According to HSE06+rVV10 on r2SCAN+rVV10 geometries, isolated Mo atom on defective free-standing ML 1T-PtS2 (one V_S, upper S sublayer) (remark: the same calculation in r2SCAN+rVV10 missed its lab check) has a ΔETS for atom permeation, referenced to the gas-phase atom of -1.71 eV and an ETS for penetration vs. adatom on the pristine sheet of -0.24 eV. According to rev-vdW-DF2 on r2SCAN+rVV10 geometries, lone Cu atom on a substrate-free pristine 1T-ZrS2 single layer (remark: the same calculation in r2SCAN+rVV10 missed its lab check; may not be converged) has a ΔETS for atom permeation, referenced to the gas-phase atom of -0.54 eV. According to RPBE on r2SCAN+rVV10 geometries, a single Re adatom on suspended graphene containing a H-passivated divacancy, one H on each of its 4 edge atoms (remark: the same calculation in r2SCAN+rVV10 missed its lab check; a second code binds it more weakly; the highest hop lies on one face, not in the crossing) has a ΔETS for atom permeation, referenced to the gas-phase atom of 0.44 eV. According to HSE06+rVV10 on r2SCAN+rVV10 geometries, one vanadium atom on an unsupported 1T-phase PtSe2 monolayer with one selenium vacancy on the upper side (remark: the same calculation in r2SCAN+rVV10 missed its lab check) has a ΔETS for atom permeation, referenced to the gas-phase atom of -2.34 eV and an ETS for penetration vs. adatom on the pristine sheet of 0.35 eV. According to RPBE on r2SCAN+rVV10 geometries, free-standing monolayer 1T-PtSe2 with one Pt vacancy and one adsorbed Al atom (remark: the same calculation in r2SCAN+rVV10 missed its lab check) has a ΔETS for atom permeation, referenced to the gas-phase atom of -1.81 eV and an ETS for penetration vs. adatom on the pristine sheet of -0.37 eV. According to rev-vdW-DF2 on r2SCAN+rVV10 geometries, single Hf atom on suspended single-layer InSe with one V_Se in the top face (remark: the same calculation in r2SCAN+rVV10 missed its lab check; may not be converged; the atom pulls one of the sheet's from its place; the highest hop lies on one face, not in the crossing) has a ΔETS for atom permeation, referenced to the gas-phase atom of -4.04 eV and an ETS for penetration vs. adatom on the pristine sheet of 0.71 eV. At the rev-vdW-DF2 on r2SCAN+rVV10 geometries level, lone chromium atom on a free-standing one-layer 1T-PtSe2 membrane with two Se vacancies, one in each face and as near each other as possible (remark: the same calculation in r2SCAN+rVV10 missed its lab check; may not be converged) shows a ΔETS for atom permeation, referenced to the gas-phase atom of -3.14 eV and an ETS for penetration vs. adatom on the pristine sheet of -1.50 eV. At the r2SCAN+rVV10 level, a single K adatom on freestanding monolayer graphene with a divacancy edged by 4 alternating N and O dopants (remark: this method missed its lab check; the top is a crossing of two electronic states) shows a ΔETS for atom permeation, referenced to the gas-phase atom of 1.42 eV, a transition-state energy for passing through the sheet, relative to bulk K of 2.34 eV and an ETS for penetration vs. adatom on the pristine sheet of 2.88 eV.